DFT results

DFT-r2SCAN predicts that a Ga atom occupying a Si lattice site in BaCa₂MgSi₂O₈ (#147) (site fraction 1/6) has a substitution energy of 6.4 eV.
DFT-r2SCAN gives Ag substituting for Ni in Ni2AuSn4 (R-3m) (1 in 8) a substitution energy of 1.1 eV.
DFT-HSE06 gives In substituting for Ga (site 3 of 4) in Ga3PSb2 (R3) (1 in 24) a substitution energy of 0.4 eV.
DFT-HSE06 predicts that a B atom occupying a C lattice site (site 2 of 2) in TiMoC (#160) (site fraction 1/8) has a substitution energy of 0.7 eV.
SCAN+rVV10 predicts that Fe substituting for Si in chalcopyrite ZnSiP2 (I-42d) (1 in 8) (remark: doubtful: it includes the strain energy of another functional's geometry) has a substitution energy of 1.9 eV.
DFT-PBEsol predicts that a Ba atom occupying a K lattice site (9-fold site) in K₃Ni₂F₇ (#139) (site fraction 1/6) (remark: not the ground state) has a substitution energy of -2.2 eV.
DFT-HSE06 gives a Rb atom occupying a Ba lattice site (next to 6 Ba, 3 Pt and 4 Si) in Ba₂PtSi (#38) (site fraction 1/16) (remark: doubtful: it includes the strain energy of another functional's geometry) a substitution energy of 1.0 eV.
mBEEF gives an Al atom occupying a Zn lattice site (site 1 of 4) in MgZnSe₂ (#8) (site fraction 1/8) (remark: doubtful: it includes the strain energy of another functional's geometry) a substitution energy of 1.2 eV.
DFT-PBEsol predicts that a Ga atom occupying an Al lattice site in double perovskite strontium aluminum tantalate (#225) (site fraction 1/4) has a substitution energy of 3.2 eV.
DFT-HSE06 predicts that a Mn atom occupying a Ti lattice site (site 1 of 3) in Ti₅Si (#65) (site fraction 1/30) has a substitution energy of 2.3 eV.
r2SCAN+rVV10 predicts that a Sr atom occupying a Na lattice site in NaLi₂CrO₄ (#121) (site fraction 1/4) has a substitution energy of -2.5 eV.
DFT-r2SCAN gives a Sb atom occupying a Bi lattice site in La₅Cu₂Bi (#140) (site fraction 1/4) a substitution energy of -0.5 eV.
MS-PBEl predicts that an As atom occupying a S lattice site (next to 1 Cu, 1 Hf and 2 Sc) in ScCuHfS₄ (#74) (site fraction 1/16) (remark: doubtful: it includes the strain energy of another functional's geometry) has a substitution energy of 2.6 eV.
PET-OMat-S (machine-learned potential) predicts that substitutional Pb (8-fold site) in indium (In) (#176) (site fraction 1/24) (remark: doubtful: the cells may differ in a second way, such as a distortion that only some of them made, so their differences needn't come from the stated change) has a substitution energy of -0.1 eV.
optB88-vdW predicts that a Lu atom occupying a Sb lattice site (site 1 of 3) in δ-Sb₂Te (site fraction 1/24) (remark: doubtful: it includes the strain energy of another functional's geometry) has a substitution energy of -1.1 eV.
DFT-r2SCAN gives an Ag atom occupying a Sr lattice site in strontium orthostannate (Sr₂SnO₄) (#64) (site fraction 1/8) a substitution energy of 7.0 eV.
HSE06+D3(BJ) gives Ge substituting for Se in 2H-NbSe2 (P63/mmc) (1 in 16) a substitution energy of 2.2 eV.
BEEF-vdW predicts that a Nb atom occupying a Ti lattice site in Mg₂TiIr₅B₂ (#127) (site fraction 1/4) (remark: doubtful: it includes the strain energy of another functional's geometry) has a substitution energy of 1.0 eV.
DFT-PBEsol gives an Ag atom occupying a Pt lattice site (next to 4 Mn and 8 Pt) in YMnPt₆ (#123) (site fraction 1/24) a substitution energy of 0.7 eV.
r2SCAN+rVV10 predicts that Sb substituting for Se (site 3 of 4) in Ta3RuSe8 (Cm) (1 in 16) has a substitution energy of 2.4 eV.
DFT-r2SCAN gives a Cu atom occupying an Ir lattice site in La₂IrGe₃ (#191) (site fraction 1/4) a substitution energy of 0.7 eV.
PET-MAD-S 1.6 (machine-learned potential) gives a Sn atom occupying a Ta lattice site (site 2 of 2) in Ta₃Ti₂VC₆ (#2) (site fraction 1/6) a substitution energy of 5.1 eV.
DFT-HSE06 predicts that Se substituting for B in Sc3TlB (R-3m) (1 in 7) (remark: doubtful: it includes the strain energy of another functional's geometry) has a substitution energy of -2.8 eV.
PET-OMat-S (machine-learned potential) gives a Cd atom occupying an Au lattice site in CaAuBi (#36) (site fraction 1/8) a substitution energy of 0.7 eV.
DFT-HSE06 predicts that a C atom occupying a N lattice site in Zr₃GaN (#63) (site fraction 1/6) has a substitution energy of 1.8 eV.
r2SCAN+rVV10 predicts that a Cu atom occupying a Ni lattice site in NiBiTe (#31) (site fraction 1/8) has a substitution energy of 0.5 eV.
PET-MAD-S 1.6+D3(BJ) (machine-learned potential) gives a Ba atom occupying a Rb lattice site (next to 4 Au and 2 Br) in Rb₃AuBr₂ (#139) (site fraction 1/15) a substitution energy of -1.6 eV.
mBEEF predicts that a Nb atom occupying a Hf lattice site in a sheet of HfTiS₄ (site fraction 1/6) (remark: doubtful: it includes the strain energy of another functional's geometry) has a substitution energy of 2.3 eV.
DFT-r2SCAN gives a Cd atom occupying an Al lattice site in CoPt₂Al (#123) (site fraction 1/8) (remark: doubtful: the cells may be in different spin or electronic states, so their differences needn't come from the stated change) a substitution energy of 1.5 eV.
MACE-MPA-0 (machine-learned potential) gives a Fe atom occupying a Mn lattice site in YMnGe (#62) (site fraction 1/8) a substitution energy of 0.0 eV.
DFT-PBEsol gives a Ti atom occupying a Ta lattice site in TaAl₂ (#62) (site fraction 1/8) a substitution energy of -0.6 eV.
DFT-HSE06 predicts that an Au atom occupying a Hg lattice site in AgCuHgSiSe₄ (#82) (site fraction 1/4) (remark: doubtful: it includes the strain energy of another functional's geometry) has a substitution energy of 1.2 eV.